Crystal & System & Functional & Remark & Result \\
\hline
MoF$_6$* → MoF$_5$* + F* on Mo(321) already carrying 10.8 × 10¹⁴ H adatoms/cm² & supercell area of 1.11 nm² & RPBE//rev-vdW-DF2 & an adsorbed state may be short-lived; a ligand has nearly left the adsorbed molecule; further bonds break past the saddle & activation barrier from the adsorbed reactant 0.00 eV \\
the reaction Rh(CH3C(CH2)CH3)(CO)2* → Rh(CO)2* + CH3C(CH2)CH3* on Al/Rh-terminated RhAl(110) & - & rev-vdW-DF2 & this method missed its lab check & activation barrier from the adsorbed reactant 0.63 eV \\
AlI$_2$* → AlI* + I* on Al/Sc-terminated Al$_3$Sc(111) & - & rev-vdW-DF2 & this method missed its lab check & activation barrier from the adsorbed reactant 0.08 eV \\
the reaction SiI* → I* + Si* on Si-terminated C54-TiSi2(111) & - & r2SCAN+rVV10//rev-vdW-DF2 & the same calculation in rev-vdW-DF2 missed its lab check; the saddle is mainly another motion than the bond's breaking & activation barrier from the adsorbed reactant 0.37 eV \\
reaction RuO(cod)* → RuO* + cod* on Ru(0001) & cod: 1,5-cyclooctadiene & rev-vdW-DF2 & this method missed its lab check; the saddle has no imaginary mode on a rigid slab; DFT didn't follow the whole path & activation barrier from the adsorbed reactant 1.38 eV \\
the reaction SiCH2CHCH2* → CH2CHCH2* + Si* on Si-terminated CoSi2(111) & - & r2SCAN+rVV10//rev-vdW-DF2 & the same calculation in rev-vdW-DF2 missed its lab check & activation barrier from the adsorbed reactant 0.76 eV \\
SiH$_3$* → SiH$_2$* + H* on Ni/Si-terminated NiSi(111) & - & RPBE//rev-vdW-DF2 & - & activation barrier from the adsorbed reactant 0.50 eV \\
I abstraction from adsorbed SiIOC(CH$_3$)(CHC(CH$_3$)(O)), giving SiOC(CH$_3$)(CHC(CH$_3$)(O))* + I*, on Si-terminated NiSi$_2$(111) & - & optB88-vdW//rev-vdW-DF2 & the same calculation in rev-vdW-DF2 missed its lab check; close to its periodic image, so may depend on the cell's size & activation barrier from the adsorbed reactant 0.25 eV \\
decomposition of adsorbed (CH$_3$)$_3$CN to adsorbed CH$_3$C(CH$_2$)(CH$_3$)N and adsorbed H on the silicon-terminated (10$\bar{1}$1) face of hexagonal MoSi$_2$ & - & RPBE//rev-vdW-DF2 & the surface itself rearranges & activation barrier from the adsorbed reactant 2.03 eV \\
dissociation of adsorbed COH into adsorbed CO and an adsorbed H atom on Si-terminated IrSi(011) (axes b < a < c) & - & r2SCAN+rVV10//rev-vdW-DF2 & the same calculation in rev-vdW-DF2 missed its lab check & activation barrier from the adsorbed reactant 0.50 eV \\
reaction Mo(C6H6)2* → Mo(cyclo[CCHCHCHCHCH])(C6H6)* + H* on Si-terminated Mo3Si(110) & - & RPBE//rev-vdW-DF2 & the barrier may be too low, as DFT didn't follow the whole path & activation barrier from the adsorbed reactant 1.02 eV; energy of the transition state relative to the gas-phase reactant 0.99 eV \\
C–C scission C2(a) → 2 C(a) on the W(110) slab & - & RPBE//rev-vdW-DF2 & - & activation barrier from the adsorbed reactant 1.86 eV \\
Rh(CH$_2$CHCH$_2$)* → Rh(CH$_2$CHCH)* + H* on Rh(211) & - & rev-vdW-DF2 & this method missed its lab check & activation barrier from the adsorbed reactant 0.43 eV \\
SiF$_3$CH$_3$* → SiF$_2$CH$_3$* + F* on Ir(111) & - & rev-vdW-DF2 & this method missed its lab check & activation barrier from the adsorbed reactant 1.11 eV; energy of the transition state relative to the gas-phase reactant 0.81 eV \\
the reaction O3* → O2* + O* on Cu(111) & - & r2SCAN+rVV10//rev-vdW-DF2 & the same calculation in rev-vdW-DF2 missed its lab check; it probably has a faster way to split & activation barrier from the adsorbed reactant 0.07 eV; energy of the transition state relative to the gas-phase reactant -2.93 eV \\
reaction C6H6* → cyclo[CCHCHCHCHCH]* + H* on Si-terminated TiSi(210) (axes b < c < a) & - & optB88-vdW//rev-vdW-DF2 & the same calculation in rev-vdW-DF2 missed its lab check & activation barrier from the adsorbed reactant 1.24 eV; energy of the transition state relative to the gas-phase reactant 0.51 eV \\